Calculated properties

According to the study of doping limits (r²SCAN+rVV10, against HSE06's band edges), orthorhombic PdSeS [No. 19] has a p-type dopability limit above the valence band edge of -1.35 eV and an n-type dopability limit below the conduction-band minimum (CBM) of -0.09 eV. According to the study of doping limits (r²SCAN, against HSE06's band edges), monoclinic PbCu2O2 [No. 15] has a p-type dopability limit above the valence band edge of -0.38 eV and an n-type dopability limit below the conduction-band minimum (CBM) of -0.16 eV.